r2SCAN predicts that AlB2-type ScB2 (space group P6/mmm) has a density of 3.67 g/cm³, a cohesive energy of 6.37 eV/atom and a states at Fermi level of 0.283 per eV per atom. Experimentally, ScB2 (P6/mmm) has a density of 3.67 g/cm³ (AlB2 type, 298 K).

r2SCAN+U gives Mg11V5O16 (space group P4/mmm) a largest atomic moment of 2.17 μB, a magnetisation of 0.00 T and a lead of parallel spins over the best other order of -321 meV per magnetic atom.